formula; space group; system; functional; ΔEf [eV]
KH₃Cu₂Se₂O₁₀; #12; neutral copper vacancy (VCu), pure-element reservoirs, 36-atom supercell; SevenNet-l3i5 (machine-learned potential); 2.3